Simulation summary

| compound | symmetry | theory | result |
|---|---|---|---|
| Cu₂HfGa | P6₃/mmc, no. 194 | r²SCAN | mean Bader basin volume (Cu) 14.6 Å³; mean Bader basin volume (Hf) 14.1 Å³; mean Bader basin volume (Ga) 16.0 Å³ |
| WRh₃Pt | P1̄, no. 2 | r²SCAN | mean Bader basin volume (W) 13.1 Å³; mean Bader basin volume (Rh) 14.2 Å³; mean Bader basin volume (Pt) 16.2 Å³ |
| Sn2Se2S | Immm | r2SCAN+rVV10 | mean Bader basin volume (Sn) 18.9 Å³; mean Bader basin volume (Se) 31.0 Å³; mean Bader basin volume (S) 27.8 Å³ |
| Rb2NaCrCl6 | Fm-3m | r2SCAN+U+rVV10 | mean Bader basin volume (Rb) 27.7 Å³; mean Bader basin volume (Na) 8.4 Å³; mean Bader basin volume (Cr) 9.0 Å³; mean Bader basin volume (Cl) 30.2 Å³ |
| Cr3S4-type FeTi2S4 | C2/m | r²SCAN | mean Bader basin volume (Fe) 10.5 Å³; mean Bader basin volume (Ti) 9.2 Å³; mean Bader basin volume (S) 22.4 Å³ |
| V2Si2O7 | Fd-3m | r2SCAN+U | mean Bader basin volume (V) 8.2 Å³; mean Bader basin volume (Si) 2.4 Å³; mean Bader basin volume (O) 10.5 Å³ |
| NaAgPuBr₆ | P3̄1c, no. 163 | r2SCAN+U | mean Bader basin volume (Na) 9.5 Å³; mean Bader basin volume (Ag) 20.7 Å³; mean Bader basin volume (Pu) 19.4 Å³; mean Bader basin volume (Br) 38.2 Å³ |
| CaAl₂Ge₂ | P3̄m1, no. 164 | r²SCAN | mean Bader basin volume (Ca) 14.3 Å³; mean Bader basin volume (Al) 9.0 Å³; mean Bader basin volume (Ge) 37.6 Å³ |